Relaxed structures from a DFT study of these cases:
- Sn on In's site with added F near the interface of amorphous HfO2 on amorphous In2O3
- Sn on In's site near the interface of amorphous HfO2 on amorphous In2O3

They can include metastable forms and reference structures, such as a clean host or a free molecule. Learned potentials proposed many of the starting structures, and made any amorphous part.

A periodic cell (FHf40In51O158Sn, charge +2), relaxed in r2SCAN:
251
Lattice="11 0 0 0 11 0 0 0 26.2338" pbc="T T T"
O 10.884 9.492 0.008
Hf 7.716 8.139 0.223
O 5.834 9.472 0.249
Hf 5.56 5.494 0.316
O 9.523 7.157 0.279
O 10.966 4.582 0.427
O 3.869 6.462 0.508
In 9.825 0.228 0.636
O 1.063 0.839 0.559
In 1.789 5.698 0.606
O 7.721 0.875 0.743
O 2.707 3.69 0.99
O 2.788 9.691 1.111
In 5.713 0.351 1.377
In 0.755 2.906 1.396
In 4.301 8.297 1.396
O 3.771 1.285 1.582
O 6.485 7.192 1.626
O 8.669 9.358 1.659
O 9.901 1.993 1.872
In 10.73 8.339 1.894
In 7.919 2.863 2.025
O 5.551 4.627 2.095
O 1.526 7.277 2.081
In 2.119 0.164 2.444
O 6.079 2.037 2.618
In 4.168 3.086 2.688
O 1.003 4.783 2.896
O 8.19 4.687 3.143
O 0.194 10.2 3.065
O 5.616 10.17 3.21
O 1.365 1.969 3.284
In 7.495 9.207 3.325
O 4.28 7.472 3.381
In 6.384 5.998 3.452
In 10.131 5.354 3.586
O 10.023 7.465 3.726
In 2.351 6.446 3.788
In 10.286 1.428 3.898
O 8.245 1.951 4.043
O 3.48 4.53 4.176
In 6.325 0.958 4.522
O 7.151 7.602 4.484
O 2.688 10.555 4.479
O 4.324 2.017 4.63
O 10.401 3.433 4.749
In 1.549 3.617 4.657
In 4.238 9.046 4.814
In 0.8 9.592 5.029
O 7.875 10.427 4.954
In 8.234 3.654 5.335
O 2.244 8.047 5.268
O 6.348 5.061 5.404
O 1.267 5.592 5.582
In 8.942 7.538 5.623
O 10.72 0.475 5.68
O 9.211 5.51 5.675
In 4.758 3.734 5.807
In 3.192 0.881 6.096
O 6.679 2.45 6.135
O 5.123 10.718 6.121
O 1.833 2.567 6.437
O 10.366 8.891 6.465
O 4.623 7.907 6.597
In 9.007 10.568 6.644
In 10.735 4.939 6.999
In 2.61 6.715 6.98
In 6.009 6.335 7.141
O 7.58 7.898 7.176
O 4.163 5.191 7.29
In 0.321 1.599 7.512
O 4.207 2.333 7.455
O 9.688 3.101 7.477
O 1.875 10.893 7.549
In 6.022 1.361 7.742
In 5.766 9.318 7.779
O 7.42 10.779 8.072
O 1.531 4.971 8.159
O 10.072 6.461 8.319
O 10.145 0.092 8.389
In 0.352 9.232 8.54
In 2.97 3.6 8.551
O 7.271 5.154 8.61
O 1.688 7.67 8.561
O 4.701 10.908 8.892
In 8.255 7.167 9.074
O 5.941 7.671 9.081
In 8.691 3.506 9.328
O 1.506 2.127 9.411
In 2.654 0.276 9.515
O 6.615 2.383 9.505
In 0.692 6.06 9.713
O 9.548 8.873 9.718
In 8.67 10.815 9.971
O 10.376 4.406 10.111
In 6.005 4.462 10.153
O 4.033 4.024 10.27
O 1.351 9.934 10.37
In 5.627 0.78 10.615
O 9.217 1.8 10.638
O 6.699 10.021 10.864
In 0.381 2.88 11.07
In 5.624 7.998 11.109
O 7.893 7.309 11.174
O 3.533 7.413 11.211
O 3.651 0.89 11.289
O 7.77 4.236 11.345
O 0.432 7.178 11.448
O 1.639 4.784 11.491
O 5.697 5.923 11.662
In 9.65 8.252 11.801
In 1.989 8.613 11.823
In 3.631 5.413 11.955
O 8.924 10.3 12.146
In 8.199 2.543 12.428
F 0.398 1.024 12.483
O 6.375 1.319 12.497
In 7.598 5.885 12.714
In 3.932 2.002 12.947
O 10.309 3.54 12.856
In 0.158 5.503 12.88
O 4.651 3.846 13.115
In 6.955 10.343 13.13
O 5.807 8.633 13.151
O 0.179 9.044 13.299
O 9.478 6.76 13.41
O 3.118 9.02 13.547
O 1.929 2.789 13.615
Sn 10.15 10.721 13.656
O 9.229 1.493 14.017
O 7.255 3.417 14.231
O 1.546 4.095 14.183
O 4.001 6.126 14.177
O 3.852 0.809 14.575
Hf 0.093 2.539 14.558
O 6.739 5.986 14.605
Hf 4.549 8.094 14.722
O 8.909 9.379 14.669
O 0.798 6.343 14.75
In 2.274 10.395 14.806
Hf 5.469 4.33 14.88
O 0.474 0.453 15.024
O 6.928 0.303 15.123
Hf 10.498 7.91 15.208
Hf 2.51 5.566 15.587
Hf 7.937 2.159 15.681
O 9.731 3.555 15.678
O 1.239 8.787 15.716
O 6.282 8.44 15.771
O 3.597 3.862 15.886
O 3.862 9.714 16.135
Hf 4.963 0.567 16.28
O 5.913 2.565 16.298
O 9.225 6.485 16.264
O 3.424 7.183 16.398
O 0.979 2.353 16.513
Hf 7.162 6.816 16.496
Hf 8.103 10.003 16.526
O 9.199 0.76 16.57
O 5.718 5.343 16.765
O 10.036 9.212 16.914
Hf 9.41 4.698 17.299
O 1.771 5.032 17.381
Hf 2.319 8.537 17.418
Hf 0.118 0.789 17.468
O 8.061 3.185 17.508
O 6.323 10.709 17.501
O 3.659 1.15 17.636
Hf 2.588 3.113 17.651
O 7.8 8.33 17.783
O 1.503 10.401 17.892
Hf 6.273 3.961 18.063
O 0.711 7.453 18.105
O 7.687 5.58 18.272
O 4.41 3.433 18.549
O 10.639 4.436 18.774
O 8.536 10.335 18.813
O 1.5 1.683 18.941
Hf 10.004 8.587 18.883
O 10.085 1.571 19.043
O 3.18 9.049 19.23
Hf 6.606 9.646 19.163
Hf 2.942 0.147 19.416
Hf 1.234 5.818 19.378
O 5.838 7.827 19.393
O 2.15 3.882 19.64
O 3.163 6.274 19.57
O 9.055 7.194 19.916
O 4.992 10.714 19.905
O 6.137 4.454 20.101
Hf 0.252 2.933 20.162
Hf 7.153 6.39 20.244
O 10.542 9.923 20.271
Hf 8.959 0.58 20.441
Hf 4.1 3.653 20.535
Hf 4.039 7.657 20.542
O 7.222 1.785 20.586
O 0.488 7.444 20.604
O 3.676 1.687 20.782
O 7.222 10.226 21.056
O 0.303 4.909 21.173
O 1.944 10.742 21.222
O 8.449 5.113 21.29
O 9.598 2.468 21.35
O 5.488 6.635 21.525
Hf 5.647 0.762 21.553
Hf 7.466 3.47 21.844
Hf 0.871 9.086 21.758
Hf 9.91 6.52 21.852
O 1.11 2.46 21.996
O 3.213 4.713 21.977
O 7.811 7.571 22.001
O 2.783 8.044 22.06
O 5.386 2.829 22.151
O 9.336 0.11 22.382
O 10.023 8.513 22.642
O 4.265 10.905 22.721
Hf 2.49 1.056 22.835
Hf 8.062 9.544 22.898
Hf 1.336 4.438 23.029
O 6.475 4.769 23.195
O 0.666 6.453 23.188
Hf 10.244 1.769 23.302
Hf 6.506 6.789 23.401
O 6.792 0.313 23.497
O 8.23 2.768 23.523
Hf 4.455 4.39 23.619
O 6.17 8.822 23.63
O 0.828 0.579 23.827
O 3.004 2.818 23.813
O 1.165 9.022 23.837
O 9.223 6.269 23.897
O 10.773 3.643 24.009
O 4.584 6.422 23.993
Hf 2.634 7.295 24.036
O 2.513 5.215 24.503
Hf 5.037 10.29 24.537
Hf 10.478 7.864 24.698
O 8.588 9.003 24.804
O 3.154 0.429 24.859
O 3.53 8.908 24.925
O 9.363 1.098 25.022
Hf 7.438 1.762 25.107
In 9.403 4.732 25.321
O 6.916 6.541 25.424
O 4.99 3.874 25.51
O 5.492 1.122 25.567
O 1.268 7.335 25.61
Hf 1.786 10.104 25.558
In 3.549 2.246 25.875
O 7.843 3.589 26.186

A periodic cell (FHf40In51O158Sn), relaxed in r2SCAN:
251
Lattice="11 0 0 0 11 0 0 0 26.2338" pbc="T T T"
O 10.883 9.495 0.024
Hf 7.716 8.154 0.212
Hf 5.617 5.466 0.339
O 9.518 7.145 0.254
O 5.839 9.471 0.256
O 10.994 4.585 0.431
O 3.923 6.443 0.516
In 9.827 0.239 0.615
O 1.07 0.821 0.577
In 1.821 5.705 0.556
O 7.723 0.889 0.738
O 2.72 3.688 0.996
O 2.805 9.659 1.122
In 5.723 0.342 1.391
In 0.768 2.914 1.433
In 4.339 8.28 1.415
O 3.772 1.269 1.593
O 6.537 7.177 1.651
O 8.679 9.356 1.656
O 9.915 1.978 1.877
In 10.73 8.329 1.915
In 7.935 2.848 2.05
O 5.569 4.603 2.118
O 1.508 7.231 2.08
In 2.13 0.131 2.46
O 6.094 2.017 2.632
In 4.179 3.06 2.703
O 1.022 4.736 2.909
O 8.23 4.676 3.105
O 0.22 10.157 3.115
O 5.652 10.131 3.192
O 1.377 1.93 3.294
In 7.517 9.14 3.327
O 4.277 7.453 3.38
In 6.465 5.932 3.469
In 10.155 5.31 3.612
O 9.947 7.419 3.691
In 2.363 6.409 3.784
In 10.296 1.361 3.9
O 8.261 1.915 4.052
O 3.49 4.497 4.19
In 6.351 0.899 4.526
O 7.114 7.57 4.525
O 2.726 10.505 4.466
O 4.336 1.977 4.62
O 10.413 3.377 4.717
In 1.559 3.575 4.679
In 4.272 8.993 4.843
O 7.929 10.372 4.939
In 0.858 9.586 5.115
O 2.27 7.995 5.282
In 8.308 3.552 5.443
O 6.404 4.986 5.409
O 1.246 5.554 5.57
In 8.938 7.489 5.625
O 10.713 0.423 5.695
O 9.246 5.465 5.69
In 4.795 3.679 5.807
In 3.218 0.831 6.087
O 6.69 2.372 6.137
O 5.155 10.659 6.09
O 1.821 2.489 6.43
O 10.38 8.808 6.475
O 4.65 7.861 6.628
In 9.02 10.489 6.67
In 10.753 4.883 7.042
In 2.627 6.637 6.983
In 6.029 6.272 7.14
O 7.607 7.835 7.206
O 4.19 5.136 7.263
O 4.218 2.276 7.423
O 9.631 3.032 7.376
In 0.337 1.508 7.541
O 1.894 10.775 7.463
In 6.025 1.281 7.739
In 5.792 9.239 7.844
O 1.582 4.897 8.122
O 7.432 10.705 8.067
O 10.064 6.313 8.435
O 10.168 10.992 8.41
O 1.659 7.537 8.548
In 2.972 3.489 8.559
O 7.279 5.08 8.564
In 0.337 9.106 8.58
O 4.727 10.845 8.846
In 8.241 7.068 9.113
O 5.954 7.556 9.118
In 8.717 3.42 9.295
O 1.564 1.985 9.356
In 2.694 0.145 9.467
O 6.547 2.36 9.464
O 9.518 8.794 9.738
In 0.74 5.886 9.764
O 10.566 4.07 9.946
In 8.638 10.711 10.028
In 6.02 4.42 10.133
O 4.039 4.013 10.24
O 1.453 9.761 10.298
O 9.07 1.699 10.542
In 5.636 0.769 10.627
O 6.627 9.942 10.806
O 3.679 0.82 11.22
In 0.455 2.65 11.162
O 7.841 4.206 11.226
O 7.888 7.193 11.214
In 5.665 7.919 11.173
O 3.567 7.373 11.281
O 0.407 7.097 11.419
O 1.684 4.75 11.502
O 5.728 5.812 11.729
In 9.632 8.163 11.815
F 10.925 0.46 11.875
In 1.958 8.523 11.871
In 3.65 5.367 11.956
O 8.744 10.097 12.265
O 6.483 1.291 12.443
In 8.24 2.513 12.358
O 10.214 3.561 12.802
In 7.673 5.717 12.754
In 3.503 2.024 12.854
O 1.472 2.087 12.931
In 0.243 5.421 12.931
O 4.475 3.752 13.158
O 5.763 8.63 13.198
O 0.121 9.015 13.242
In 6.844 10.365 13.167
O 9.522 6.682 13.435
O 3.06 9.049 13.568
Sn 10.11 10.725 13.599
O 9.22 1.503 13.965
O 7.222 3.535 14.083
O 4.071 6.099 14.239
Hf 0.204 2.63 14.519
O 1.297 4.254 14.475
O 1.052 6.695 14.468
O 3.819 0.902 14.55
O 6.831 6.019 14.628
Hf 5.411 4.39 14.828
Hf 4.481 8.117 14.768
In 2.237 10.476 14.78
O 0.444 0.493 14.922
O 9.05 9.398 14.895
O 6.933 0.358 15.134
Hf 10.555 7.858 15.056
Hf 2.449 5.561 15.533
Hf 7.941 2.293 15.574
O 9.675 3.617 15.618
O 1.086 8.941 15.776
O 3.578 3.894 15.914
O 6.155 8.421 15.861
O 3.814 9.795 16.112
Hf 4.949 0.656 16.225
O 5.907 2.663 16.218
O 9.342 6.548 16.26
O 3.305 7.266 16.361
O 0.982 2.335 16.509
Hf 7.2 6.894 16.459
O 9.153 0.991 16.576
Hf 8.181 10.207 16.614
O 5.697 5.442 16.727
Hf 9.421 4.733 17.249
O 10.179 9.844 17.286
O 1.702 5.095 17.364
Hf 2.275 8.637 17.384
Hf 0.061 0.77 17.5
O 8.013 3.288 17.454
O 6.251 10.715 17.466
O 3.696 1.251 17.639
Hf 2.551 3.152 17.621
O 8.009 8.432 17.718
O 1.64 10.531 17.879
Hf 6.236 4.061 18.007
O 0.663 7.543 18.112
O 7.683 5.67 18.237
O 4.383 3.526 18.539
O 10.604 4.47 18.78
Hf 10.015 8.655 18.904
O 8.355 10.521 18.888
O 1.481 1.732 18.975
O 10.065 1.605 19.086
O 3.198 9.092 19.212
Hf 6.531 9.733 19.163
Hf 1.203 5.866 19.346
O 5.863 7.863 19.333
Hf 2.938 0.22 19.387
O 2.119 3.941 19.631
O 3.139 6.299 19.578
O 9.033 7.245 19.943
O 4.97 10.809 19.912
O 6.136 4.511 20.08
Hf 0.232 2.981 20.154
Hf 7.154 6.438 20.212
O 10.483 9.983 20.313
Hf 8.909 0.658 20.475
Hf 4.076 3.725 20.513
Hf 4.024 7.703 20.501
O 7.188 1.851 20.631
O 0.471 7.512 20.6
O 3.661 1.766 20.798
O 7.136 10.271 21.117
O 0.285 4.974 21.173
O 1.935 10.792 21.215
O 8.429 5.173 21.306
O 9.571 2.544 21.373
O 5.487 6.704 21.494
Hf 5.616 0.832 21.572
Hf 9.891 6.578 21.844
Hf 0.858 9.146 21.757
Hf 7.445 3.538 21.857
O 1.088 2.522 22.005
O 3.187 4.758 21.986
O 7.8 7.63 22.024
O 2.781 8.098 22.03
O 5.362 2.905 22.169
O 9.293 0.173 22.419
O 10.016 8.567 22.656
O 4.248 10.955 22.739
Hf 2.46 1.099 22.833
Hf 8.042 9.59 22.906
Hf 1.312 4.489 23.02
O 6.455 4.827 23.208
O 0.675 6.515 23.18
Hf 10.223 1.837 23.306
Hf 6.465 6.843 23.378
O 6.771 0.368 23.547
O 8.197 2.821 23.54
Hf 4.436 4.42 23.617
O 6.162 8.87 23.66
O 0.796 0.632 23.81
O 2.997 2.845 23.826
O 1.169 9.073 23.832
O 9.244 6.308 23.901
O 4.542 6.467 23.935
O 10.75 3.709 24.015
Hf 2.625 7.336 24
O 2.49 5.252 24.517
Hf 5.024 10.331 24.546
Hf 10.479 7.899 24.691
O 8.594 9.05 24.82
O 3.125 0.445 24.872
O 3.534 8.928 24.915
O 9.358 1.178 25.042
Hf 7.421 1.806 25.118
In 9.402 4.799 25.365
O 6.888 6.579 25.409
O 4.99 3.893 25.503
O 5.474 1.148 25.602
O 1.287 7.39 25.607
Hf 1.798 10.09 25.588
In 3.544 2.254 25.883
O 7.815 3.653 26.216

A periodic cell (FHf40In51O158Sn, charge +2), relaxed in r2SCAN:
251
Lattice="11 0 0 0 11 0 0 0 26.2338" pbc="T T T"
O 10.884 9.496 0.023
Hf 7.718 8.155 0.208
Hf 5.604 5.48 0.333
O 9.521 7.143 0.254
O 5.851 9.478 0.25
O 10.995 4.583 0.44
In 1.834 5.686 0.538
O 3.912 6.454 0.528
In 9.824 0.24 0.611
O 1.078 0.823 0.574
O 7.733 0.894 0.734
O 2.726 3.684 0.998
O 2.784 9.636 1.148
In 5.743 0.351 1.386
In 0.774 2.897 1.397
In 4.363 8.294 1.412
O 3.791 1.271 1.591
O 6.521 7.195 1.647
O 8.679 9.356 1.653
O 9.918 1.986 1.871
In 10.721 8.346 1.904
In 7.942 2.868 2.041
O 5.584 4.608 2.111
O 1.487 7.207 2.082
In 2.144 0.151 2.458
O 6.112 2.021 2.638
In 4.196 3.067 2.699
O 1.031 4.792 2.918
O 8.235 4.697 3.105
O 0.222 10.184 3.09
O 5.641 10.143 3.197
O 1.393 1.969 3.28
In 7.505 9.158 3.317
O 4.283 7.469 3.385
In 6.462 5.949 3.464
In 10.149 5.344 3.604
O 9.988 7.452 3.707
In 2.393 6.432 3.795
In 10.309 1.398 3.887
O 8.277 1.962 4.069
O 3.511 4.507 4.184
In 6.367 0.928 4.54
O 7.138 7.581 4.514
O 2.725 10.542 4.471
O 4.365 1.993 4.631
O 10.439 3.414 4.713
In 1.58 3.606 4.672
In 4.274 9.026 4.833
O 7.928 10.404 4.92
In 0.849 9.605 5.067
O 2.272 8.033 5.275
In 8.314 3.595 5.446
O 6.422 5.006 5.416
O 1.298 5.578 5.591
In 8.952 7.522 5.624
O 10.74 0.47 5.682
O 9.269 5.495 5.696
In 4.82 3.693 5.813
In 3.237 0.865 6.089
O 5.157 10.669 6.112
O 6.719 2.39 6.173
O 1.865 2.569 6.445
O 10.386 8.868 6.459
O 4.651 7.872 6.618
In 9.026 10.555 6.638
In 10.785 4.945 7.048
In 2.668 6.684 6.974
In 6.047 6.3 7.141
O 7.61 7.862 7.192
O 4.204 5.153 7.265
O 9.678 3.098 7.417
In 0.361 1.571 7.52
O 4.245 2.294 7.454
O 1.921 10.873 7.489
In 6.049 1.316 7.795
In 5.802 9.283 7.812
O 7.462 10.74 8.068
O 1.58 4.988 8.177
O 10.174 0.062 8.377
O 10.127 6.466 8.373
In 2.984 3.562 8.519
O 1.7 7.628 8.535
In 0.333 9.179 8.523
O 7.294 5.125 8.598
O 4.782 10.871 8.922
In 8.263 7.14 9.105
O 5.971 7.619 9.103
In 8.694 3.458 9.31
O 1.539 2.11 9.357
In 2.716 0.261 9.468
O 6.656 2.348 9.529
O 9.549 8.829 9.721
In 0.775 6.055 9.781
O 10.429 4.38 9.977
In 8.721 10.796 9.989
In 6.007 4.431 10.15
O 4.02 4.07 10.229
O 1.429 9.856 10.22
O 9.362 1.798 10.603
In 5.685 0.746 10.729
O 6.786 9.96 10.871
In 0.396 2.918 11.065
In 5.683 7.961 11.144
O 3.705 0.883 11.233
O 7.892 7.237 11.209
O 3.559 7.436 11.207
O 7.789 4.2 11.274
O 1.638 4.839 11.516
O 0.454 7.211 11.484
O 5.702 5.858 11.71
In 9.627 8.206 11.832
In 1.991 8.671 11.817
In 3.638 5.4 11.965
O 9.107 10.315 12.111
In 8.309 2.546 12.401
O 6.686 1.219 12.463
F 1.305 10.684 12.723
O 1.224 2.098 12.79
In 7.632 5.749 12.752
In 3.282 2.05 12.852
O 10.158 3.7 12.862
In 0.214 5.541 13.002
O 4.446 3.681 13.116
O 5.771 8.685 13.157
In 7.102 10.286 13.172
O 9.426 6.679 13.45
O 10.945 8.829 13.46
O 3.029 8.812 13.622
Sn 10.247 10.689 13.715
O 9.32 1.484 13.968
O 7.224 3.468 14.18
O 3.955 6.038 14.176
O 1.39 4.233 14.361
O 3.728 0.925 14.533
Hf 0.173 2.683 14.518
O 6.606 6.016 14.565
O 8.757 9.487 14.649
Hf 4.518 8.012 14.697
In 2.256 10.415 14.689
Hf 5.366 4.268 14.816
O 0.805 6.553 14.851
O 6.869 0.351 15.143
O 0.472 0.538 15.092
Hf 10.38 7.884 15.218
Hf 7.93 2.183 15.622
Hf 2.438 5.527 15.578
O 9.664 3.534 15.677
O 6.258 8.455 15.726
O 1.073 8.975 15.78
O 3.557 3.823 15.911
O 3.82 9.751 16.083
Hf 4.906 0.614 16.2
O 5.881 2.588 16.248
O 9.109 6.41 16.229
Hf 7.093 6.776 16.447
O 3.354 7.228 16.354
O 0.97 2.44 16.533
Hf 8.002 10.046 16.522
O 9.156 0.75 16.58
O 5.656 5.319 16.729
O 9.865 9.045 16.938
Hf 9.357 4.67 17.295
Hf 0.09 0.874 17.428
O 1.791 5.059 17.426
Hf 2.316 8.619 17.36
O 8.006 3.169 17.497
O 6.243 10.76 17.51
O 3.6 1.127 17.617
Hf 2.579 3.127 17.662
O 7.592 8.364 17.715
Hf 6.23 3.963 18.038
O 1.314 10.386 18.015
O 0.758 7.481 18.099
O 7.631 5.589 18.259
O 4.404 3.388 18.573
O 10.622 4.474 18.768
O 8.529 10.303 18.826
O 10.05 1.618 19.029
O 1.479 1.719 18.952
Hf 10.143 8.639 18.965
O 3.17 9.084 19.181
Hf 6.571 9.693 19.161
Hf 2.908 0.185 19.418
Hf 1.245 5.845 19.354
O 5.811 7.873 19.408
O 3.174 6.277 19.619
O 2.137 3.911 19.663
O 9.037 7.282 19.862
O 4.952 10.733 19.94
O 6.11 4.494 20.095
Hf 0.228 2.976 20.151
Hf 7.138 6.428 20.214
Hf 8.942 0.607 20.435
O 10.522 10.01 20.368
Hf 4.083 3.693 20.542
Hf 4.021 7.712 20.53
O 7.2 1.822 20.587
O 0.457 7.539 20.576
O 3.656 1.722 20.799
O 7.199 10.27 21.066
O 0.288 4.973 21.17
O 1.949 10.774 21.238
O 9.58 2.514 21.342
O 8.439 5.165 21.262
O 5.48 6.685 21.514
Hf 5.628 0.801 21.556
Hf 7.455 3.513 21.825
Hf 9.891 6.574 21.842
Hf 0.869 9.147 21.799
O 1.091 2.515 22.002
O 3.196 4.743 22.002
O 7.813 7.607 21.99
O 2.772 8.095 22.058
O 5.372 2.871 22.157
O 9.29 0.175 22.398
O 10.014 8.559 22.661
O 4.256 10.949 22.744
Hf 2.476 1.098 22.843
Hf 8.051 9.588 22.899
Hf 1.316 4.484 23.02
O 6.467 4.809 23.183
O 0.667 6.513 23.176
Hf 10.231 1.823 23.291
Hf 6.491 6.825 23.381
O 6.781 0.344 23.52
O 8.204 2.803 23.511
Hf 4.451 4.414 23.621
O 6.169 8.854 23.633
O 0.804 0.615 23.801
O 3.007 2.841 23.833
O 9.231 6.299 23.885
O 1.169 9.06 23.859
O 10.753 3.699 24.012
O 4.566 6.452 23.966
Hf 2.639 7.33 24.023
O 2.492 5.248 24.522
Hf 5.037 10.322 24.538
Hf 10.478 7.891 24.696
O 8.594 9.041 24.812
O 3.136 0.438 24.88
O 3.543 8.922 24.934
O 9.366 1.164 25.027
Hf 7.435 1.804 25.104
In 9.409 4.791 25.356
O 6.902 6.568 25.413
O 4.999 3.891 25.508
O 5.492 1.142 25.585
O 1.283 7.371 25.615
Hf 1.804 10.092 25.596
In 3.564 2.251 25.881
O 7.836 3.637 26.2

A periodic cell (FHf40In51O158Sn, charge +2), relaxed in r2SCAN:
251
Lattice="11 0 0 0 11 0 0 0 26.2338" pbc="T T T"
O 10.882 9.495 0.017
Hf 7.713 8.152 0.209
O 5.845 9.485 0.247
Hf 5.569 5.501 0.317
O 9.516 7.153 0.263
O 10.98 4.576 0.427
O 3.88 6.473 0.524
In 9.816 0.233 0.615
O 1.069 0.828 0.564
In 1.814 5.681 0.557
O 7.727 0.884 0.728
O 2.714 3.685 0.989
O 2.768 9.646 1.145
In 5.735 0.361 1.378
In 0.76 2.89 1.375
In 4.351 8.309 1.413
O 3.782 1.278 1.584
O 6.489 7.212 1.639
O 8.665 9.358 1.658
O 9.903 1.985 1.867
In 10.707 8.355 1.902
In 7.933 2.883 2.032
O 5.569 4.624 2.092
O 1.478 7.226 2.083
In 2.131 0.163 2.454
O 6.103 2.036 2.625
In 4.185 3.081 2.688
O 1.023 4.821 2.899
O 8.235 4.731 3.055
O 0.207 10.198 3.078
O 5.619 10.165 3.199
O 1.376 1.985 3.264
In 7.481 9.184 3.319
In 6.467 5.956 3.446
O 4.262 7.5 3.389
In 10.137 5.361 3.597
O 10.003 7.473 3.721
In 2.384 6.456 3.801
In 10.291 1.422 3.885
O 8.259 1.998 4.071
O 3.496 4.526 4.165
In 6.344 0.959 4.537
O 7.138 7.59 4.501
O 2.696 10.563 4.476
O 4.345 2.014 4.626
O 10.428 3.438 4.698
In 1.569 3.626 4.652
In 4.25 9.055 4.838
O 7.9 10.433 4.92
In 0.817 9.613 5.056
O 2.254 8.055 5.286
O 6.421 5.017 5.398
In 8.301 3.611 5.467
O 1.284 5.597 5.579
In 8.944 7.542 5.622
O 10.708 0.481 5.673
O 9.255 5.515 5.688
In 4.797 3.72 5.804
In 3.203 0.886 6.094
O 5.127 10.707 6.122
O 6.691 2.409 6.175
O 1.833 2.57 6.412
O 10.369 8.891 6.469
O 4.64 7.911 6.622
In 8.991 10.565 6.644
In 10.774 4.974 7.038
In 2.654 6.705 6.983
In 6.04 6.332 7.115
O 4.197 5.195 7.218
O 7.598 7.899 7.186
O 9.643 3.136 7.397
In 0.321 1.601 7.496
O 4.205 2.325 7.455
O 1.884 10.891 7.518
In 6.005 1.34 7.791
In 5.759 9.315 7.833
O 7.424 10.77 8.077
O 1.571 5.008 8.16
O 10.129 0.107 8.372
O 10.118 6.486 8.38
O 1.683 7.661 8.547
In 0.347 9.249 8.527
In 2.961 3.57 8.558
O 7.304 5.186 8.584
O 4.737 10.882 8.943
In 8.255 7.189 9.103
O 5.969 7.65 9.113
O 1.451 2.156 9.315
In 8.668 3.496 9.296
In 2.67 0.32 9.503
O 6.64 2.434 9.494
O 9.542 8.885 9.715
In 0.772 6.061 9.777
O 10.406 4.399 9.977
In 8.675 10.839 9.987
O 4.016 4.37 10.113
In 6.014 4.529 10.142
O 1.372 9.919 10.276
O 9.299 1.834 10.613
In 5.651 0.867 10.707
O 3.72 1.493 10.909
O 6.709 10.04 10.874
In 0.348 2.909 11.061
In 5.657 8 11.145
O 7.894 7.326 11.217
O 3.547 7.45 11.21
O 7.786 4.282 11.286
O 1.627 4.808 11.509
O 0.451 7.205 11.484
O 5.696 5.91 11.753
In 9.671 8.285 11.809
In 2 8.675 11.842
In 3.629 5.385 11.978
O 9.026 10.345 12.134
In 8.267 2.617 12.413
O 6.636 1.291 12.461
F 2.572 10.698 12.513
O 1.068 1.862 12.727
In 7.636 5.857 12.749
In 3.178 1.964 12.842
O 10.155 3.726 12.875
In 0.218 5.543 12.983
O 4.391 3.615 13.104
In 7.017 10.34 13.13
O 5.696 8.74 13.159
O 0.166 9.09 13.323
O 9.47 6.816 13.439
O 2.948 8.504 13.751
Sn 10.145 10.753 13.755
O 9.269 1.535 13.977
O 7.221 3.482 14.215
O 3.975 5.945 14.197
O 1.455 4.146 14.295
Hf 0.189 2.669 14.505
O 6.574 6.068 14.541
O 3.718 0.943 14.58
O 8.849 9.431 14.647
In 2.303 10.318 14.619
Hf 4.57 7.911 14.726
Hf 5.333 4.236 14.785
O 0.791 6.514 14.812
O 0.534 0.513 14.997
O 6.896 0.308 15.121
Hf 10.417 7.903 15.189
Hf 7.933 2.167 15.633
Hf 2.419 5.491 15.564
O 9.689 3.512 15.683
O 6.34 8.458 15.721
O 1.093 8.961 15.775
O 3.568 3.807 15.929
O 3.849 9.699 16.064
Hf 4.906 0.587 16.2
O 9.152 6.4 16.203
O 5.889 2.543 16.259
Hf 7.141 6.751 16.439
O 3.374 7.157 16.381
O 9.193 0.703 16.537
O 0.983 2.389 16.519
Hf 8.011 9.992 16.518
O 5.702 5.288 16.699
O 9.874 8.986 16.94
Hf 9.382 4.652 17.291
Hf 2.347 8.593 17.343
Hf 0.104 0.839 17.432
O 1.759 5.013 17.404
O 8.028 3.147 17.5
O 6.272 10.74 17.501
O 3.607 1.086 17.623
Hf 2.588 3.094 17.655
O 7.594 8.327 17.733
Hf 6.242 3.938 18.021
O 1.306 10.341 18.036
O 0.789 7.453 18.093
O 7.658 5.568 18.246
O 4.415 3.362 18.563
O 10.624 4.448 18.777
O 8.546 10.278 18.81
O 10.061 1.591 19.016
O 1.488 1.688 18.95
Hf 10.18 8.615 18.967
O 3.191 9.054 19.174
Hf 6.581 9.676 19.16
Hf 1.258 5.819 19.345
Hf 2.916 0.154 19.421
O 5.817 7.859 19.423
O 2.147 3.885 19.65
O 3.189 6.242 19.615
O 9.061 7.258 19.857
O 4.963 10.717 19.935
Hf 0.24 2.951 20.146
O 6.124 4.48 20.077
Hf 7.153 6.412 20.203
Hf 8.952 0.583 20.429
O 10.529 9.991 20.375
Hf 4.095 3.677 20.531
Hf 4.028 7.679 20.534
O 7.21 1.804 20.581
O 0.475 7.524 20.571
O 3.662 1.704 20.795
O 7.213 10.256 21.056
O 0.302 4.956 21.163
O 1.959 10.749 21.241
O 9.591 2.489 21.332
O 8.447 5.151 21.262
Hf 5.636 0.787 21.55
O 5.49 6.652 21.516
Hf 7.463 3.496 21.817
Hf 9.901 6.558 21.837
Hf 0.878 9.126 21.804
O 1.099 2.495 21.998
O 3.204 4.726 21.992
O 7.819 7.595 21.978
O 5.382 2.859 22.145
O 2.782 8.069 22.065
O 9.295 0.157 22.395
O 10.019 8.541 22.66
O 4.263 10.936 22.738
Hf 2.487 1.085 22.837
Hf 8.055 9.573 22.894
Hf 1.325 4.47 23.013
O 6.479 4.788 23.186
O 0.664 6.495 23.173
Hf 10.239 1.802 23.285
Hf 6.51 6.806 23.378
O 6.785 0.326 23.51
O 8.216 2.784 23.5
Hf 4.459 4.404 23.612
O 6.171 8.836 23.628
O 0.815 0.594 23.801
O 3.013 2.831 23.825
O 9.22 6.289 23.883
O 1.171 9.04 23.863
O 10.76 3.681 24.001
O 4.583 6.437 23.982
Hf 2.644 7.315 24.035
O 2.499 5.236 24.51
Hf 5.041 10.31 24.535
Hf 10.474 7.879 24.698
O 8.59 9.031 24.808
O 3.144 0.434 24.875
O 3.539 8.917 24.938
O 9.373 1.147 25.022
Hf 7.441 1.788 25.096
In 9.403 4.764 25.331
O 6.906 6.56 25.417
O 4.991 3.892 25.507
O 5.493 1.141 25.571
O 1.271 7.346 25.613
Hf 1.798 10.1 25.584
In 3.565 2.252 25.874
O 7.843 3.611 26.181
